First-principles data

DFT-r2SCAN gives tetragonal ordered Ba0.5Sr2.5Zn2 in No. 123 a resistivity × MFP, worst axis of 48.4 ×10⁻¹⁶ Ω m² and a transport spin polarization P_t of 6 %.